Simulation summary

- amorphous oxide of In and Zn in the atomic ratio 1:3, O atom (neighbours Zn at 1.86 Å (which has 3 O), Zn at 1.95 Å (4 O), Zn at 2.02 Å (4 O), Zn at 2.12 Å (5 O); 2.69 Å from the defect) at an O vacancy (charge +2; the missing O was bonded to 1 In and 3 Zn; nearest metals Zn at 2.2 Å, Zn at 2.4 Å, Zn at 2.4 Å, In at 2.6 Å and Zn at 3.1 Å): DFT (r2SCAN) (remark: not checked against measurements; a learned potential made the glass; without the cell's charged background, about 0.2 eV higher per unit of positive charge; with the core hole its sign may differ) initial-state chemical shift of the O 1s binding energy from its mean in the defect-free film 0.10 eV, initial-state oxygen 1s core-electron binding energy minus that of the same atom without the defect 0.61 eV
- amorphous In-Ga-Zn oxide (In:Ga:Zn = 2:1:3), O atom (bonded to 2 In and 2 Zn; 2.61 Å from the defect) at an O vacancy holding two H (charge +2; as one H on metal and a hydroxyl; the missing O was bonded to 3 In and 1 Zn; nearest metals In at 2.1 Å, In at 2.1 Å, Zn at 2.5 Å, In at 2.6 Å and Zn at 3.2 Å): DFT (r2SCAN) (remark: not checked against measurements; a learned potential made the glass; without the cell's charged background, about 0.2 eV higher per unit of positive charge; with the core hole its sign may differ) initial-state chemical shift of the O 1s binding energy from its mean in the defect-free film 0.10 eV, initial-state oxygen 1s core-electron binding energy minus that of the same atom without the defect 0.35 eV
- amorphous oxide of In and Zn in the atomic ratio 2:1, O atom (bonded to 2 In and 2 Zn; 3.52 Å from the defect) at an O vacancy (charge 0; the missing O was bonded to 2 In and 1 Zn; nearest metals In at 1.5 Å, In at 1.9 Å, Zn at 2.1 Å, Zn at 3.6 Å and In at 3.6 Å): DFT (r2SCAN) (remark: not checked against measurements; a learned potential made the glass; includes a lasting rearrangement of the glass; with the core hole its sign may differ) initial-state chemical shift of the O 1s binding energy from its mean in the defect-free film -0.17 eV, initial-state oxygen 1s core-electron binding energy minus that of the same atom without the defect -0.10 eV
- amorphous In-Ga oxide (In:Ga = 2:1), O atom (bonded to 3 In; to 3 In and 1 Ga without the defect; 2.92 Å from the defect) at interstitial H (charge -1; as a hydroxyl; nearest metals Ga at 2.5 Å, In at 2.7 Å, In at 2.8 Å, In at 3.0 Å and In at 3.1 Å): DFT (r2SCAN) (remark: not checked against measurements; a learned potential made the glass; it may ionize in a larger cell; metals trap two of the electrons, and in HSE06 such forms are almost never as stable as charge +1; includes a lasting rearrangement of the glass; without the cell's charged background, about 0.2 eV higher per unit of positive charge; with the core hole its sign may differ) initial-state chemical shift of the O 1s binding energy from its mean in the defect-free film -0.41 eV, initial-state oxygen 1s core-electron binding energy minus that of the same atom without the defect -0.78 eV
- amorphous Ga-Zn oxide (Ga:Zn = 5:1), O atom (bonded to 2 Ga and 1 Zn; 3.24 Å from the defect) at an O vacancy (charge 0; the missing O was bonded to 2 Ga and 1 Zn; nearest metals Ga at 1.3 Å, Zn at 1.8 Å, Ga at 2.4 Å, Ga at 2.9 Å and Zn at 3.5 Å): DFT (r2SCAN) (remark: not checked against measurements; a learned potential made the glass; with the core hole its sign may differ) initial-state chemical shift of the O 1s binding energy from its mean in the defect-free film -0.36 eV, initial-state oxygen 1s core-electron binding energy minus that of the same atom without the defect 0.05 eV
- amorphous In-Ga oxide (In:Ga = 1:1), O atom (bonded to 2 In and 1 Ga; 3.52 Å from the defect) at interstitial H (charge -1; as a hydroxyl; nearest metals Ga at 2.6 Å, In at 2.7 Å, In at 2.9 Å, In at 2.9 Å and Ga at 2.9 Å): DFT (r2SCAN) (remark: not checked against measurements; a learned potential made the glass; metals trap two of the electrons, and in HSE06 such forms are almost never as stable as charge +1; without the cell's charged background, about 0.2 eV higher per unit of positive charge; with the core hole its sign may differ) initial-state chemical shift of the O 1s binding energy from its mean in the defect-free film -0.24 eV, initial-state oxygen 1s core-electron binding energy minus that of the same atom without the defect 0.03 eV
- amorphous InGaZnO_x (In/Ga/Zn molar ratio 1/2/1), O atom (neighbours Ga at 1.81 Å (which has 5 O), Zn at 1.93 Å (4 O), In at 2.15 Å (5 O); 2.72 Å from the defect) at an O vacancy holding two H (charge 0; as two H on metals; the missing O was bonded to 2 In, 1 Ga and 1 Zn; nearest metals Zn at 2.1 Å, In at 2.2 Å, Ga at 2.3 Å, In at 2.4 Å and In at 3.3 Å): DFT (r2SCAN) (remark: not checked against measurements; a learned potential made the glass; with the core hole its sign may differ) initial-state chemical shift of the O 1s binding energy from its mean in the defect-free film -0.54 eV, initial-state oxygen 1s core-electron binding energy minus that of the same atom without the defect -0.27 eV
- amorphous InGaZnO_x (In/Ga/Zn molar ratio 2/3/1), O atom (bonded to 3 Ga; to 1 In and 2 Ga without the defect; 2.69 Å from the defect) at an O vacancy with one H 6.0 Å away (charge -1; as H on metal; the missing O was bonded to 1 In and 2 Ga; the metals nearest to the vacant site are In at 2.0 Å, Zn at 2.3 Å, Ga at 2.5 Å, Ga at 3.0 Å and In at 3.1 Å): DFT (r2SCAN) (remark: not checked against measurements; a learned potential made the glass; it may ionize in a larger cell; metals trap two of the electrons, and in HSE06 such forms are almost never as stable as charge +1; without the cell's charged background, about 0.2 eV higher per unit of positive charge; with the core hole its sign may differ) initial-state chemical shift of the O 1s binding energy from its mean in the defect-free film 0.03 eV, initial-state oxygen 1s core-electron binding energy minus that of the same atom without the defect -0.22 eV
- amorphous oxide of Ga and Zn in the atomic ratio 1:2, O atom (bonded to 4 Zn; 3.00 Å from the defect) at interstitial H (charge -1; as a hydroxyl; nearest metals Zn at 2.2 Å, Zn at 2.4 Å, Zn at 2.4 Å, Zn at 2.5 Å and Zn at 2.6 Å): DFT (r2SCAN) (remark: not checked against measurements; a learned potential made the glass; metals trap two of the electrons, and in HSE06 such forms are almost never as stable as charge +1; includes a lasting rearrangement of the glass; without the cell's charged background, about 0.2 eV higher per unit of positive charge; with the core hole its sign may differ) initial-state chemical shift of the O 1s binding energy from its mean in the defect-free film 0.28 eV, initial-state oxygen 1s core-electron binding energy minus that of the same atom without the defect 0.24 eV
- amorphous In-Ga-Zn oxide (In:Ga:Zn = 3:2:1), O atom (bonded to 1 In, 1 Ga and 1 Zn; 3.12 Å from the defect) at an O vacancy (charge 0; the missing O was bonded to 1 In, 1 Ga and 1 Zn; nearest metals In at 1.8 Å, Ga at 2.5 Å, Zn at 2.6 Å, Zn at 2.7 Å and In at 3.3 Å): DFT (r2SCAN) (remark: not checked against measurements; a learned potential made the glass; it may ionize in a larger cell; with the core hole its sign may differ) initial-state chemical shift of the O 1s binding energy from its mean in the defect-free film -0.56 eV, initial-state oxygen 1s core-electron binding energy minus that of the same atom without the defect 0.02 eV
- amorphous InGaZnO_x (In/Ga/Zn molar ratio 2/1/2), O atom (bonded to 3 In and 1 Ga; 2.81 Å from the defect) at an O vacancy (charge 0; the missing O was bonded to 2 In, 1 Ga and 1 Zn; nearest metals Zn at 1.5 Å, Ga at 1.6 Å, In at 2.7 Å, In at 2.7 Å and Zn at 3.2 Å): DFT (r2SCAN) (remark: not checked against measurements; a learned potential made the glass; with the core hole its sign may differ) initial-state chemical shift of the O 1s binding energy from its mean in the defect-free film -0.06 eV, initial-state oxygen 1s core-electron binding energy minus that of the same atom without the defect 0.15 eV
- amorphous InGaZnO_x (In/Ga/Zn molar ratio 4/1/1), O atom (bonded to 2 In and 1 Zn; 3.20 Å from the defect) at interstitial H (charge +1; as a hydroxyl; nearest metals In at 2.7 Å, Zn at 2.7 Å, Zn at 2.8 Å, In at 2.8 Å and In at 2.9 Å): DFT (r2SCAN) (remark: not checked against measurements; a learned potential made the glass; without the cell's charged background, about 0.2 eV higher per unit of positive charge; with the core hole its sign may differ) initial-state chemical shift of the O 1s binding energy from its mean in the defect-free film -0.08 eV, initial-state oxygen 1s core-electron binding energy minus that of the same atom without the defect 0.09 eV
- amorphous In-Ga oxide (In:Ga = 1:5), O atom (bonded to 1 In and 2 Ga; 3.99 Å from the defect) at interstitial H (charge -1; as H on metal; nearest metals Ga at 1.5 Å, Ga at 2.6 Å, Ga at 2.7 Å, In at 2.8 Å and Ga at 3.1 Å): DFT (r2SCAN) (remark: not checked against measurements; a learned potential made the glass; usually not the lowest form at this charge; includes a lasting rearrangement of the glass; without the cell's charged background, about 0.2 eV higher per unit of positive charge; with the core hole its sign may differ) initial-state chemical shift of the O 1s binding energy from its mean in the defect-free film -0.49 eV, initial-state oxygen 1s core-electron binding energy minus that of the same atom without the defect -0.20 eV
- amorphous oxide of Ga and Zn in the atomic ratio 1:1, O atom (bonded to 2 Ga and 1 Zn; 3.30 Å from the defect) at interstitial H (charge +1; as a hydroxyl; nearest metals Zn at 2.3 Å, Ga at 2.3 Å, Zn at 2.4 Å, Ga at 2.6 Å and Ga at 2.6 Å): DFT (r2SCAN) (remark: not checked against measurements; a learned potential made the glass; without the cell's charged background, about 0.2 eV higher per unit of positive charge; with the core hole its sign may differ) initial-state chemical shift of the O 1s binding energy from its mean in the defect-free film -0.33 eV, initial-state oxygen 1s core-electron binding energy minus that of the same atom without the defect 0.12 eV
- amorphous InGaZnO_x (In/Ga/Zn molar ratio 1/1/4), O atom (bonded to 2 Ga and 1 Zn; 1.82 Å from the defect) at interstitial H (charge -1; as a hydroxyl; nearest metals Ga at 2.4 Å, Ga at 2.6 Å, Ga at 2.6 Å, Zn at 2.7 Å and Zn at 2.8 Å): DFT (r2SCAN) (remark: not checked against measurements; a learned potential made the glass; it may ionize in a larger cell; metals trap two of the electrons, and in HSE06 such forms are almost never as stable as charge +1; includes a lasting rearrangement of the glass; without the cell's charged background, about 0.2 eV higher per unit of positive charge; with the core hole its sign may differ) initial-state chemical shift of the O 1s binding energy from its mean in the defect-free film 0.74 eV, initial-state oxygen 1s core-electron binding energy minus that of the same atom without the defect 0.33 eV
- amorphous InGaZnO_x (In/Ga/Zn molar ratio 1/3/6), O atom (bonded to 3 Zn; 3.46 Å from the defect) at an O vacancy (charge +2; the missing O was bonded to 1 Ga and 3 Zn; nearest metals Ga at 2.0 Å, Zn at 2.1 Å, Zn at 2.7 Å, Zn at 2.8 Å and Ga at 3.4 Å): DFT (r2SCAN) (remark: not checked against measurements; a learned potential made the glass; without the cell's charged background, about 0.2 eV higher per unit of positive charge; with the core hole its sign may differ) initial-state chemical shift of the O 1s binding energy from its mean in the defect-free film -0.84 eV, initial-state oxygen 1s core-electron binding energy minus that of the same atom without the defect -0.01 eV
- Ga2O3 in the amorphous phase, O atom (bonded to 3 Ga; 2.86 Å from the defect) at an O vacancy (charge 0; the missing O was bonded to 2 Ga; nearest metals Ga at 1.4 Å, Ga at 1.6 Å, Ga at 2.7 Å, Ga at 3.6 Å and Ga at 3.6 Å): DFT (r2SCAN) (remark: not checked against measurements; a learned potential made the glass; with the core hole its sign may differ) initial-state chemical shift of the O 1s binding energy from its mean in the defect-free film 0.70 eV, initial-state oxygen 1s core-electron binding energy minus that of the same atom without the defect 0.24 eV
- amorphous oxide of In and Zn in the atomic ratio 1:2, O atom (bonded to 1 In and 3 Zn; 3.04 Å from the defect) at an O vacancy (charge +2; the missing O was bonded to 1 In and 3 Zn; nearest metals Zn at 1.6 Å, Zn at 2.2 Å, Zn at 2.2 Å, In at 3.2 Å and In at 3.3 Å): DFT (r2SCAN) (remark: not checked against measurements; a learned potential made the glass; includes a lasting rearrangement of the glass; without the cell's charged background, about 0.2 eV higher per unit of positive charge; with the core hole its sign may differ) initial-state chemical shift of the O 1s binding energy from its mean in the defect-free film 0.29 eV, initial-state oxygen 1s core-electron binding energy minus that of the same atom without the defect -0.18 eV
- amorphous oxide of Ga and Zn in the atomic ratio 1:5, O atom (bonded to 2 Ga and 1 Zn; 2.99 Å from the defect) at interstitial H (charge -1; as a hydroxyl; nearest metals Zn at 2.5 Å, Zn at 2.5 Å, Zn at 3.3 Å, Zn at 3.4 Å and Zn at 3.6 Å): DFT (r2SCAN) (remark: not checked against measurements; a learned potential made the glass; it may ionize in a larger cell; metals trap two of the electrons, and in HSE06 such forms are almost never as stable as charge +1; without the cell's charged background, about 0.2 eV higher per unit of positive charge; with the core hole its sign may differ) initial-state chemical shift of the O 1s binding energy from its mean in the defect-free film 0.12 eV, initial-state oxygen 1s core-electron binding energy minus that of the same atom without the defect 0.10 eV
- amorphous InGaZnO_x (In/Ga/Zn molar ratio 1/1/2), O atom (neighbours Zn at 1.97 Å (which has 4 O), Zn at 1.97 Å (4 O), Ga at 2.00 Å (5 O), Zn at 2.08 Å (4 O); 2.56 Å from the defect) at an O vacancy (charge +2; the missing O was bonded to 4 Zn; nearest metals Zn at 1.9 Å, Zn at 2.2 Å, Zn at 2.4 Å, Zn at 2.7 Å and Zn at 2.9 Å): DFT (r2SCAN) (remark: not checked against measurements; a learned potential made the glass; without the cell's charged background, about 0.2 eV higher per unit of positive charge; with the core hole its sign may differ) initial-state chemical shift of the O 1s binding energy from its mean in the defect-free film 0.44 eV, initial-state oxygen 1s core-electron binding energy minus that of the same atom without the defect 0.68 eV
- amorphous In-Zn oxide (In:Zn = 1:5), O atom (bonded to 4 Zn; 3.06 Å from the defect) at an O vacancy holding one H (charge -1; as H on metal; the missing O was bonded to 2 In and 2 Zn; nearest metals Zn at 1.8 Å, In at 2.3 Å, In at 2.4 Å, Zn at 2.7 Å and Zn at 3.6 Å): DFT (r2SCAN) (remark: not checked against measurements; a learned potential made the glass; it may ionize in a larger cell; metals trap two of the electrons, and in HSE06 such forms are almost never as stable as charge +1; without the cell's charged background, about 0.2 eV higher per unit of positive charge; with the core hole its sign may differ) initial-state chemical shift of the O 1s binding energy from its mean in the defect-free film 0.10 eV, initial-state oxygen 1s core-electron binding energy minus that of the same atom without the defect 0.07 eV
- amorphous oxide of Ga and Zn in the atomic ratio 2:1, O atom (bonded to 2 Ga and 1 Zn; 2.10 Å from the defect) at an O vacancy holding two H (charge +2; as one H on metal and a hydroxyl; the missing O was bonded to 2 Ga and 1 Zn; nearest metals Ga at 1.7 Å, Zn at 2.0 Å, Ga at 2.5 Å, Zn at 2.9 Å and Ga at 3.1 Å): DFT (r2SCAN) (remark: not checked against measurements; a learned potential made the glass; includes a lasting rearrangement of the glass; without the cell's charged background, about 0.2 eV higher per unit of positive charge; with the core hole its sign may differ) initial-state chemical shift of the O 1s binding energy from its mean in the defect-free film 0.22 eV, initial-state oxygen 1s core-electron binding energy minus that of the same atom without the defect 0.32 eV
- amorphous InGaZnO_x (In/Ga/Zn molar ratio 1/4/1), O atom (bonded to 4 Ga; 2.59 Å from the defect) at an O vacancy holding two H (charge +2; as one H on metal and a hydroxyl; the missing O was bonded to 2 Ga and 1 Zn; nearest metals Ga at 1.8 Å, Ga at 1.9 Å, Zn at 2.6 Å, Ga at 2.9 Å and Ga at 3.7 Å): DFT (r2SCAN) (remark: not checked against measurements; a learned potential made the glass; without the cell's charged background, about 0.2 eV higher per unit of positive charge; with the core hole its sign may differ) initial-state chemical shift of the O 1s binding energy from its mean in the defect-free film 1.03 eV, initial-state oxygen 1s core-electron binding energy minus that of the same atom without the defect 0.25 eV
- InGaZnO4 in the amorphous phase, O atom (bonded to 3 In and 1 Zn; 3.20 Å from the defect) at an O vacancy with one H 4.2 Å away (charge -1; as H on metal; the missing O was bonded to 2 In, 1 Ga and 1 Zn; the metals nearest to the vacant site are In at 1.6 Å, In at 2.0 Å, Zn at 2.2 Å, Ga at 3.3 Å and Ga at 3.4 Å): DFT (r2SCAN) (remark: not checked against measurements; a learned potential made the glass; metals trap two of the electrons, and in HSE06 such forms are almost never as stable as charge +1; without the cell's charged background, about 0.2 eV higher per unit of positive charge; with the core hole its sign may differ) initial-state chemical shift of the O 1s binding energy from its mean in the defect-free film -0.49 eV, initial-state oxygen 1s core-electron binding energy minus that of the same atom without the defect -0.17 eV
- amorphous oxide of In and Ga in the atomic ratio 3:1, O atom (bonded to 4 In; 2.98 Å from the defect) at interstitial H (charge +1; as a hydroxyl; nearest metals Ga at 2.5 Å, In at 2.6 Å, In at 2.9 Å, In at 3.0 Å and In at 3.1 Å): DFT (r2SCAN) (remark: not checked against measurements; a learned potential made the glass; without the cell's charged background, about 0.2 eV higher per unit of positive charge; with the core hole its sign may differ) initial-state chemical shift of the O 1s binding energy from its mean in the defect-free film 0.44 eV, initial-state oxygen 1s core-electron binding energy minus that of the same atom without the defect 0.08 eV
- amorphous oxide of In and Zn in the atomic ratio 1:1, O atom (bonded to 2 In and 2 Zn; 2.61 Å from the defect) at an O vacancy with one H 3.4 Å away (charge -1; as H on metal; the missing O was bonded to 3 In and 1 Zn; the metals nearest to the vacant site are Zn at 1.6 Å, In at 1.9 Å, In at 1.9 Å, In at 2.8 Å and In at 3.4 Å): DFT (r2SCAN) (remark: not checked against measurements; a learned potential made the glass; it may ionize in a larger cell; metals trap two of the electrons, and in HSE06 such forms are almost never as stable as charge +1; without the cell's charged background, about 0.2 eV higher per unit of positive charge; with the core hole its sign may differ) initial-state chemical shift of the O 1s binding energy from its mean in the defect-free film 0.45 eV, initial-state oxygen 1s core-electron binding energy minus that of the same atom without the defect 0.12 eV
- In2O3 in the amorphous phase, O atom (bonded to 4 In; 3.82 Å from the defect) at interstitial H (charge +1; as a hydroxyl; nearest metals In at 2.7 Å, In at 2.7 Å, In at 2.7 Å, In at 3.2 Å and In at 3.8 Å): DFT (r2SCAN) (remark: not checked against measurements; a learned potential made the glass; the structure isn't a minimum in HSE06; without the cell's charged background, about 0.2 eV higher per unit of positive charge; with the core hole its sign may differ) initial-state chemical shift of the O 1s binding energy from its mean in the defect-free film -0.04 eV, initial-state oxygen 1s core-electron binding energy minus that of the same atom without the defect 0.20 eV
- amorphous In-Ga-Zn oxide (In:Ga:Zn = 5:1:6), O atom (neighbours Ga at 1.86 Å (which has 4 O), Zn at 2.01 Å (4 O), Zn at 2.04 Å (4 O), In at 2.23 Å (4 O); 3.32 Å from the defect) at an O vacancy with one H 3.3 Å away (charge -1; as H on metal; the missing O was bonded to 2 In and 2 Zn; the metals nearest to the vacant site are In at 1.6 Å, Zn at 1.8 Å, Zn at 2.0 Å, Zn at 2.3 Å and Zn at 3.6 Å): DFT (r2SCAN) (remark: not checked against measurements; a learned potential made the glass; it may ionize in a larger cell; metals trap two of the electrons, and in HSE06 such forms are almost never as stable as charge +1; without the cell's charged background, about 0.2 eV higher per unit of positive charge; with the core hole its sign may differ) initial-state chemical shift of the O 1s binding energy from its mean in the defect-free film 0.17 eV, initial-state oxygen 1s core-electron binding energy minus that of the same atom without the defect 0.81 eV
- amorphous In-Ga-Zn oxide (In:Ga:Zn = 3:1:1), O atom (bonded to 3 In and 1 Zn; 3.07 Å from the defect) at an O vacancy holding one H (charge +1; as H on metal; the missing O was bonded to 3 In and 1 Zn; nearest metals In at 2.1 Å, In at 2.2 Å, Zn at 2.2 Å, In at 2.4 Å and Ga at 2.9 Å): DFT (r2SCAN) (remark: not checked against measurements; a learned potential made the glass; without the cell's charged background, about 0.2 eV higher per unit of positive charge; with the core hole its sign may differ) initial-state chemical shift of the O 1s binding energy from its mean in the defect-free film -0.39 eV, initial-state oxygen 1s core-electron binding energy minus that of the same atom without the defect -0.06 eV
- amorphous InGaZnO_x (In/Ga/Zn molar ratio 3/1/2), O atom (bonded to 1 In and 2 Zn; 2.71 Å from the defect) at an O vacancy holding one H (charge -1; as H on metal; the missing O was bonded to 3 In and 1 Ga; nearest metals In at 2.0 Å, Ga at 2.1 Å, In at 2.2 Å, In at 2.2 Å and Zn at 3.3 Å): DFT (r2SCAN) (remark: not checked against measurements; a learned potential made the glass; it may ionize in a larger cell; metals trap two of the electrons, and in HSE06 such forms are almost never as stable as charge +1; without the cell's charged background, about 0.2 eV higher per unit of positive charge; with the core hole its sign may differ) initial-state chemical shift of the O 1s binding energy from its mean in the defect-free film -0.32 eV, initial-state oxygen 1s core-electron binding energy minus that of the same atom without the defect 0.00 eV
- amorphous InGaZnO_x (In/Ga/Zn molar ratio 4/2/3), O atom (bonded to 2 In and 2 Zn; 3.18 Å from the defect) at an O vacancy with one H 2.2 Å away (charge -1; as H on metal; the missing O was bonded to 2 In and 2 Ga; the metals nearest to the vacant site are In at 1.5 Å, Zn at 1.7 Å, In at 2.3 Å, Ga at 2.8 Å and Ga at 3.7 Å): DFT (r2SCAN) (remark: not checked against measurements; a learned potential made the glass; metals trap two of the electrons, and in HSE06 such forms are almost never as stable as charge +1; without the cell's charged background, about 0.2 eV higher per unit of positive charge; with the core hole its sign may differ) initial-state chemical shift of the O 1s binding energy from its mean in the defect-free film -0.28 eV, initial-state oxygen 1s core-electron binding energy minus that of the same atom without the defect 0.06 eV
- amorphous InGaZnO_x (In/Ga/Zn molar ratio 1/3/2), O atom (bonded to 1 In, 2 Ga and 1 Zn; to 1 In and 2 Ga without the defect; 3.35 Å from the defect) at an O vacancy (charge 0; the missing O was bonded to 1 In and 2 Zn; nearest metals Zn at 1.8 Å, In at 1.8 Å, Zn at 1.8 Å, In at 3.4 Å and In at 3.4 Å): DFT (r2SCAN) (remark: not checked against measurements; a learned potential made the glass; with the core hole its sign may differ) initial-state chemical shift of the O 1s binding energy from its mean in the defect-free film -0.03 eV, initial-state oxygen 1s core-electron binding energy minus that of the same atom without the defect -0.10 eV